Calculated properties

We ran DFT-r2SCAN on BiF5Pb (space group Pm) and found that its average volume per atom is 16.0 Å3/atom.
When NaNi3O6 (space group Cm) is calculated with r2SCAN+U, the average volume per atom is 11.5 Å3/atom.
We ran DFT-PBEsol on silicon in aluminum at −1.5 GPa and 250 °C (remark: positive pressure is hydrostatic tension) and found that its binding energy of a vacancy to the solute is 0.0627 eV, its solute relaxation volume is -2.75 Å³ and its jump-rate prefactor is 2.34 THz.
We ran DFT-r2SCAN on orthorhombic perovskite NaO3Ta (space group Pnma) and found that its hole self-trapping energy is 0.58 eV and its depth of the in-gap state of the self-trapped hole is 1.81 eV.